Calculated properties

formula & symmetry & functional & ΔEf [eV/atom] \\
\hline
Cs₂KSb₂Cl₉ & P3̄m1 & r²SCAN+rVV10 & -1.67 \\
LuPtGa₅ & P4/mmm & DFT-r2SCAN & -0.56 \\